| Compound | Case | Theory | Remark | Result |
|---|---|---|---|---|
| CH<sub>3</sub>CNHCH<sub>3</sub> adsorbed on the Ru(10-15) surface | - | RPBE//rev-vdW-DF2 | the same calculation in rev-vdW-DF2 missed its lab check | E<sub>form</sub> (ref. CH<sub>4</sub>(g), NH<sub>3</sub>(g), H<sub>2</sub>(g)) 2.83 eV |
| solid Ag(C8H23Si3)(C11H20N2) (C8H23Si3 has SMILES CC[Si-]([Si](C)(C)C)[Si](C)(C)C, C11H20N2 has SMILES CC(C)(C)n1[c-][n+](C(C)(C)C)cc1) | crystalline molecular solid, P-1 symmetry, primitive-cell Z = 2 | rev-vdW-DF2 | this method missed its lab check on differences between like compounds; this functional's sublimation energies depend on the pseudopotentials | electronic energy change on sublimation (no vibrational terms) 157.2 kJ/mol; Δ<sub>sub</sub>H at 298 K 153.4 kJ/mol; negative of the intermolecular lattice energy 163.1 kJ/mol; molecular relaxation energy (gas-phase minimum minus isolated molecule at its crystal geometry) -5.9 kJ/mol |